First-principles data

According to LDA, TiReS4 (P-3m1) (remark: doubtful: it includes the strain energy of another functional's geometry) has a formation energy of -0.89 eV per atom.
At the MACE-MPA-0 (machine-learned potential) level, Pb3SnCd2Te6 (P-3m1) shows a formation energy of -0.37 eV per atom.
Experimentally, CaZrO3 (Pnma) has a formation enthalpy of -1765.2 kJ/mol (298 K). At the r²SCAN level, CaZrO3 (R-3c) shows a formation energy of -3.61 eV per atom.
According to HSE06, Fe3 Sn1 (Pm3̄n, cubic) (remark: doubtful: it includes the strain energy of another functional's geometry) has a formation energy of 0.03 eV per atom.
At the LDA level, Co1 Nb1 Ru1 Ti1 (F4̄3m, cubic) (remark: not the ground state; doubtful: it includes the strain energy of another functional's geometry) shows a formation energy of -0.30 eV per atom.
At the HSE06 level, Al4 Cu1 Ni1 Ru6 (P3m1, trigonal) (remark: doubtful: it includes the strain energy of another functional's geometry) shows a formation energy of -0.05 eV per atom.
According to rev-vdW-DF2, Pt2 S4 Te2 Zr1 (C2/m, monoclinic) has a formation energy of -0.62 eV per atom.
According to r²SCAN+SOC, Al1 Ga3 Ti4 (Pmm2, orthorhombic) has a formation energy of -0.48 eV per atom.
At the WC level, B2 Ca1 Pb2 Se6 (C2/m, monoclinic) (remark: doubtful: it includes the strain energy of another functional's geometry) shows a formation energy of -0.45 eV per atom.
According to PBEsol, Co4 Nb3 Ru5 (Pmmm, orthorhombic) has a formation energy of -0.15 eV per atom.
According to r²SCAN, WC-type zirconium monotelluride has a formation energy of -1.04 eV per atom.
According to HSE06, Ba1 Bi2 Ge1 (Cmcm, orthorhombic) (remark: doubtful: it includes the strain energy of another functional's geometry) has a formation energy of -0.36 eV per atom.
At the r²SCAN+rVV10 level, TiNb3S8 (P-3m1) shows a formation energy of -1.30 eV per atom.
At the TM level, Mn6BGe2 (P-62m) (remark: doubtful: it includes the strain energy of another functional's geometry) shows a formation energy of -0.20 eV per atom.
According to PBEsol, As1 B4 In1 P1 Sb3 (P1, triclinic) has a formation energy of 0.33 eV per atom.
At the PBEsol level, ScRhGeAl4 (P4/mmm) shows a formation energy of -0.60 eV per atom.